Calculated properties

a free-standing (001) film of 8 cation layers cut from polar orthorhombic (Pca21) ZrO2 (polar axis c, with 2 × (O replaced by 2 F) on each face per 27 Å² cell, faces named by its polarization as cut) was studied in r2SCAN+rVV10 (remark: not checked against measurements; the film left that phase as it relaxed, and what it became depends on the search), where its cation layer 1 effective coordination number (layers numbered from the +P face) equals 6.9, its cation layer 2 effective coordination number (layers numbered from the +P face) equals 6.7, its cation layer 3 effective coordination number (layers numbered from the +P face) equals 6.7, its cation layer 4 effective coordination number (layers numbered from the +P face) equals 6.7, its cation layer 5 effective coordination number (layers numbered from the +P face) equals 6.7 and its cation layer 6 effective coordination number (layers numbered from the +P face) equals 6.7.
gaseous MoOBr (10 Pa in 100 Pa of N2) was studied in unimolecular rate theory on ωB97M(2)//PBE0-D3(BJ) (remark: the same calculation in ωB97M-V missed its lab check on main-group rates), where its lg(k_upper / s⁻¹) at 100 °C, one-step unimolecular decomposition, sum over channels equals -47.1, its lg(k_upper / s⁻¹) at 200 °C, one-step unimolecular decomposition, sum over channels equals -35.1, its lg(k_upper / s⁻¹) at 300 °C, one-step unimolecular decomposition, sum over channels equals -27.4 and its lg(k_upper / s⁻¹) at 400 °C, one-step unimolecular decomposition, sum over channels equals -21.9.